| Formula | Space group | Method | Theoretical band gap [eV] |
|---|---|---|---|
| Na3WO3F3 | R3 | hybrid DFT (HSE06) | 5.74 |